{"formula": "LaNbSi3", "sg": "I4mm, tetragonal", "xc": "r2SCAN meta-GGA", "rigidity modulus [GPa]": 45, "E [GPa]": 116}